Computed values

scalar-relativistic MP2 run on Be–Ni pair (neutral atoms, isolated), spin treatment: unrestricted, state: lowest found (remark: unlike r2SCAN's) finished: net number of unpaired electrons at 0.6 Å = 0.00
HSE06 on r²SCAN geometries run on amorphous InGaZnO4 (cooled at 3 K/ps), Zn atom (bonded to 4 O at 1.89 to 2.12 Å), defect-free, quenched sample 4 (remark: such values missed their lab check; a learned potential made the glass; the sign means little, as η is near 1) finished: zinc-67 quadrupolar coupling C_Q = 31.8 MHz
rev-vdW-DF2 run on solid Zn2(S2CNEt2)2(Et)2, crystalline molecular solid, P21/c symmetry, primitive-cell Z = 2 finished: calculated density = 1.546 g/cm3, unique-axis cell parameter = 9.670 Å, lowest optical phonon frequency at Γ = 18 cm-1
transition-state theory on r²SCAN+rVV10 run on Mo (110), bare, trichloro(propyl)silane adsorbed, cell footprint 1.12 nm² finished: kB T² d ln k_des/dT for molecular desorption at 250 °C = 0.94 eV, log10(ν_des / s⁻¹) for desorption of the intact molecule at 250 °C = 17.6, log10[k_des,mol (s⁻¹)] at 150 °C = 6.3, log10[k_des,mol (s⁻¹)] at 250 °C = 8.5, log10[k_des,mol (s⁻¹)] at 350 °C = 9.9, log10[k_des,mol (s⁻¹)] at 450 °C = 10.9
HSE06 on r²SCAN geometries run on amorphous In-Ga-Zn-O (In:Ga:Zn = 1:3:2), O atom (bonded to 2 Ga and 1 Zn; 3.87 Å from the defect) at interstitial H (charge -1; as a hydroxyl; nearest metals Zn at 2.5 Å, In at 2.7 Å, Ga at 2.8 Å, In at 2.8 Å and In at 3.0 Å) (remark: such values missed their lab check; a learned potential made the glass; metals trap two of the electrons, and in HSE06 such forms are almost never as stable as charge +1; includes a lasting rearrangement of the glass) finished: electric quadrupole coupling constant C_Q of the O-17 nucleus = 5.53 MHz
DFT-LDA run on a 5-layer stack of MoS2 in AbA CaC AbA BcB CaC stacking, sites lettered from the bottom, anions in capitals (remark: not checked against measurements) finished: mean on-site electrostatic potential of layer 2 with respect to that of layer 1 (layers labeled from the bottom) = 95.0 mV, mean on-site electrostatic potential of layer 3 with respect to that of layer 2 (layers labeled from the bottom) = -81.1 mV, mean on-site electrostatic potential of layer 4 with respect to that of layer 3 (layers labeled from the bottom) = -82.2 mV, mean on-site electrostatic potential of layer 5 with respect to that of layer 4 (layers labeled from the bottom) = -96.5 mV
PBEsol (partly with r²SCAN force constants) + T-matrix and Boltzmann transport run on ZnO (zinc oxide), arsenic-for-zinc substitution, defect charge +1, concentration 1e20 cm⁻³, carrier-phonon scattering not included (remark: the same calculation in r2SCAN missed its lab check on dopants that give free carriers; rough, as an atom is too loosely held to be harmonic; rough, as it relaxed to another structure than r2SCAN's; that move may be an artifact of one k-point) finished: average mass-only phonon-defect scattering rate at 1.5 THz = 0.024 ns⁻¹, average mass-only phonon-defect scattering rate at 2 THz = 0.10 ns⁻¹, average mass-only phonon-defect scattering rate at 3 THz = 1.3 ns⁻¹, average mass-only phonon-defect scattering rate at 4 THz = 1.4 ns⁻¹
transition-state theory on ωB97M(2)//PBE0-D3(BJ) with Lindemann falloff run on gas-phase reaction Al(CH3)2Cl → Al(CH2)Cl + CH4 (remark: the same calculation in ωB97M-V missed its lab check on main-group rates) finished: log10 of the pressure-dependent rate constant in s⁻¹ at 300 °C and 100 Pa of N2 = -19.0
r²SCAN+rVV10 run on wurtzite AlN(0001) capacitor with shorted NiSi2(110) electrodes, 8 cation planes thick, fluorite-type NiSi2 strained to fit the film, abrupt single-domain model, planes counted from the interface that the polarization points away from (remark: not checked against measurements; an electrode reconstructed) finished: electronic density of states D(EF) in cation layer 7 = 0.0030 per eV per cation, electronic density of states D(EF) in cation layer 8 = 0.020 per eV per cation
r²SCAN+rVV10 run on initially clean anatase TiO2(101) after substitution of 3.4 O atoms per nm², each by 2 Cl, simulation cell with a 1.16 nm² cross-section parallel to the surface finished: vacuum-level shift ΔE_vac from the unmodified surface, with the slab-interior potential as reference = 1.25 eV
PBE0-D3(BJ)//ωB97X-D3(BJ) run on gaseous SiH2(NCMe), name: (acetonitrile)dihydridosilicon (remark: not checked against measurements) finished: vertical ionization energy = 7.22 eV, adiabatic IE = 6.64 eV, adiabatic EA (anion relaxes to weakly associated fragments) = 0.66 eV, anion VDE (anion is a weakly bound complex of fragments) = 1.72 eV
r²SCAN run on Ru2CaGe2 (space group I4/mmm, No. 139) finished: unit-cell edge length a = 4.258 Å, c-axis lattice parameter = 9.958 Å
r²SCAN with semicore states run on amorphous In-Ga-Zn oxide (In:Ga:Zn = 3:1:2), In atom (bonded to 5 O at 2.06 to 2.24 Å), defect-free, quenched sample 3 (remark: such values missed their lab check, which had only other elements; a learned potential made the glass) finished: nuclear quadrupole interaction constant C_Q(¹¹⁵In) = 297 MHz
rev-vdW-DF2//r²SCAN+rVV10 run on amorphous Al2O3 with 7.2 OH per nm², reaction Ru(tmm)(CO)3 → Ru(tmm)(CO)2* + CO (Ru(tmm)(CO)3 = tricarbonyl(trimethylenemethane)ruthenium) at a full inhibitor layer of acetic acid (bound by AcOH + OH* → C2H3O2* + H2O; 5.4 per nm²), less one molecule per cell,, 1.11 nm² cell (remark: not checked against measurements; from a constrained structure, not a true saddle; one patch of a glass that a learned potential made; the reference layer relaxed to a lower form; the slab has a lower form) finished: ΔE‡ relative to the separated reactants = 2.98 eV, Ea from the adsorbed state = 3.46 eV, transition-state energy difference between the inhibited and uninhibited surfaces (inhibited − uninhibited, each at its best site) = 2.11 eV
LDA on r²SCAN+rVV10 geometries run on freestanding (001)-oriented Hf0.5Zr0.5O2 thin film 6 cation layers thick, cut from the ferroelectric orthorhombic Pca2_1 phase, polar axis c, Hf and Zr in alternate planes, with 1 × (O²⁻ added on the positive face and O²⁻ taken off on the negative face) per 26 Å² cell, faces named by its polarization as cut (remark: not checked against measurements; the film left that phase as it relaxed, and what it became depends on the search; rough, as the bare film leaves this phase) finished: reaction energy per pair of charges placed on the surfaces, relative to the clean slab (negative if favourable) = -0.568 eV
r²SCAN on r²SCAN+rVV10 geometries run on α-cristobalite SiO2(101) with a surface Si–CH3 density of 4.9 nm⁻², O atom (in O3; bonded to 2 O) of reacted O3 (turned into CH3O3 (with CH3 from the slab, on Si)), coverage = 0.61/nm2 (remark: other products may be lower; less sure, as electrons probably drifted into a level that the hole pulls down) finished: QTAIM charge of O in the presence of the core hole, including the hole's charge = 0.01 e, Bader electrons gained by the adsorbate upon core-hole creation (overestimates the charge transfer) = 0.39
r²SCAN run on regular Zn-O bond near the a-Al2O3/a-InGaZn4O7 interface, 0.1 Å into the amorphous InGaZn4O7 from interface 2, total charge 0, reaction: Zn-O + H2O → Zn-OH + H-O (remark: one path at one site in one model; the bonds that change differ from those named; an end point may not be fully relaxed; more than one step, with one saddle converged; not checked against measurements) finished: activation energy of the forward reaction = 1.27 eV
RPBE-D3//r²SCAN+rVV10 run on hexafluorobutadiene adsorbed on a free sheet of graphene, non-dissociative adsorption, θ = 0.77 nm⁻² (remark: not checked against measurements) finished: adsorption energy (negative if bound) = -0.29 eV
r²SCAN ΔSCF on r²SCAN+rVV10 geometries run on pristine (-111) facet of m-HfO2, O atom (bonded to H and C, and to Hf of the surface; donating an H bond to O) of intact adsorbed iPrOH, coverage = 0.76/nm2 (remark: not checked against measurements) finished: core-level O 1s binding-energy shift (relative to O bonded to H and C in gaseous iPrOH) = -0.80 eV, initial-state part of the O 1s shift (relative to O bonded to H and C in gaseous iPrOH) = 1.31 eV, final-state (screening) part of the O 1s shift (relative to O bonded to H and C in gaseous iPrOH) = -2.11 eV
GGA-PBEsol run on La/Al co-doped SrTiO3 perovskite (1 La replacing Sr and 1 Al replacing Ti per 8 f.u.), single SQS, zero stress, space group P1, pseudocubic axes with a ≤ b ≤ c (remark: not checked against measurements) finished: lattice parameter along the a axis = 3.869 Å, cell length b = 3.878 Å, c-axis lattice constant = 3.879 Å, volume per f.u. = 58.22 Å3, mean octahedron–anion–octahedron bond angle = 169.8 degrees, maximum lattice angle deviation from 90° = 0.1 degrees
optB88-vdW//rev-vdW-DF2 run on dissociation of adsorbed AlHCl into adsorbed AlH and Cl on the Al/Co-terminated CoAl(110) surface (remark: this method puts whole depositions too far uphill) finished: reaction energy at infinite separation of the adsorbed species = 0.59 eV
rev-vdW-DF2 run on H2O on clean Ta(110), non-dissociative adsorption, θ = 0.81 nm⁻² (remark: the same calculation in r2SCAN+rVV10 missed its lab check; at best metastable, as a reacted form is lower in r2SCAN+rVV10) finished: adsorption energy (negative if bound) = -0.69 eV
HSE06-D3(BJ)//r²SCAN+rVV10 run on amorphous Si3N4 with 4.3 NH2 and 4.3 NH per 100 Å² of surface, reaction [C5H9O2]* + HfCp(NMe2)3 → NMe2* + [C5H9O2]Hf(C5H5)(NMe2)2 (HfCp(NMe2)3 = (cyclopentadienyl)tris(dimethylamido)hafnium) at a full inhibitor layer of pivalic acid (bound by tBuCOOH + NH2* → C5H9O2* + NH3; 3.4 per nm²), less one molecule per cell,, cell footprint 1.16 nm² (remark: not checked against measurements; from a constrained structure, not a true saddle; its edge-sharing tetrahedra may be unusually reactive; one patch of a glass that a learned potential made; the slab has a lower form) finished: ΔE‡ relative to the separated reactants = 3.83 eV, Ea from the adsorbed state = 4.70 eV
harmonic transition-state theory on optB88-vdW//rev-vdW-DF2 run on the reaction cyclo[CCCHCHCH]* → CHCHCHCC* on Al-terminated θ-CuAl2(001) (remark: the same calculation in rev-vdW-DF2 missed its lab check on barriers; the surface itself rearranges) finished: lg(k_fwd/s⁻¹) at 200 °C = -3.1, lg(k_fwd/s⁻¹) at 300 °C = -0.3, lg(k_fwd/s⁻¹) at 400 °C = 1.8